Simulation summary

Q: What does PET-OMat-S (machine-learned potential) give for AuFeH6K2 [P4/mmm, No. 123]?
A: The Hill shear modulus is 25.37 GPa, the Hill-averaged Young's modulus is 61.55 GPa, the elastic constant C11 is 104.8 GPa, the elastic constant C12 is 20.64 GPa, the elastic constant C13 is 16.59 GPa and the elastic constant C33 is 39.56 GPa.